1. ordered Sc$_{0.25}$In$_{0.25}$Al$_{0.5}$N (P3m1), neutral Al vacancy defect ($\mathrm{Vac_{Al}}$) (site 1 of 4), 48 atoms per supercell: DFT (r2SCAN) (remark: doubtful: the result may have an error that comes from the set-up or the analysis) average displacement of first-nearest-neighbor atoms away from the defect site 1.293 Å
2. Nb$_{2}$TaP$_{3}$ (Cm), neutral Nb on the Ta site ($\mathrm{Nb_{Ta}}$) (site 2 of 2), 48 atoms per supercell: DFT (r2SCAN) average displacement of first-nearest-neighbor atoms away from the defect site 0.003 Å, maximum atomic displacement in the host lattice 0.006 Å
3. AlFe$_{4}$Si$_{3}$ (P4/mmm), neutral Fe vacancy defect ($\mathrm{Vac_{Fe}}$), 32 atoms per supercell: DFT (r2SCAN) average displacement of first-nearest-neighbor atoms away from the defect site -0.010 Å, maximum atomic displacement in the host lattice 0.087 Å
4. Al$_{4}$Ga$_{4}$N$_{7}$As (Cm), neutral N vacancy defect ($\mathrm{Vac_{N}}$) (site 2 of 7), 32 atoms per supercell: DFT (r2SCAN) average displacement of first-nearest-neighbor atoms away from the defect site -0.116 Å, maximum atomic displacement in the host lattice 0.330 Å
5. Ge3Si2C (P3m1), neutral Ge-on-C antisite, 54-atom cell: DFT (r2SCAN) average displacement of first-nearest-neighbor atoms away from the defect site 0.283 Å, maximum atomic displacement in the host lattice 0.289 Å
6. HgS (P4$_{2}$/mnm), neutral Hg vacancy defect ($\mathrm{Vac_{Hg}}$), 32 atoms per supercell: DFT (r2SCAN) average displacement of first-nearest-neighbor atoms away from the defect site -0.135 Å, maximum atomic displacement in the host lattice 0.205 Å
7. Ru$_{2}$Sr$_{3}$LiO$_{9}$ (P$\bar{3}$), neutral Ru vacancy defect ($\mathrm{Vac_{Ru}}$), 45 atoms per supercell: DFT (r2SCAN) average displacement of first-nearest-neighbor atoms away from the defect site 0.204 Å, maximum atomic displacement in the host lattice 0.400 Å
8. κ-AlCo$_{3}$C, neutral Co on the Al site ($\mathrm{Co_{Al}}$), 35 atoms per supercell: DFT (PBEsol) average displacement of first-nearest-neighbor atoms away from the defect site -0.005 Å, maximum atomic displacement in the host lattice 0.008 Å
9. AuMgSb (I$\bar{4}$m2), neutral Au vacancy defect ($\mathrm{Vac_{Au}}$), 24-atom simulation cell, -2% equibiaxial strain parallel to (001): DFT (PBEsol) average displacement of first-nearest-neighbor atoms away from the defect site -0.130 Å, maximum atomic displacement in the host lattice 0.139 Å
10. Ga$_{2}$Sc$_{6}$O (Fm$\bar{3}$m), neutral Sc vacancy defect ($\mathrm{Vac_{Sc}}$), 36 atoms per supercell: DFT (r2SCAN) average displacement of first-nearest-neighbor atoms away from the defect site 0.071 Å, maximum atomic displacement in the host lattice 0.165 Å
11. ordered In$_{0.125}$Ga$_{0.875}$P$_{0.875}$As$_{0.125}$ (Cm), neutral P on the Ga site ($\mathrm{P_{Ga}}$) (site 3 of 4), 32 atoms per supercell: DFT (r2SCAN) average displacement of first-nearest-neighbor atoms away from the defect site 0.056 Å, maximum atomic displacement in the host lattice 0.164 Å
12. ordered Ta$_{0.5}$Nb$_{1.5}$C (Pmn2$_{1}$), neutral C vacancy defect ($\mathrm{Vac_{C}}$) (next to 4 Nb and 2 Ta), 24 atoms per supercell: DFT (r2SCAN) average displacement of first-nearest-neighbor atoms away from the defect site 0.036 Å, maximum atomic displacement in the host lattice 0.069 Å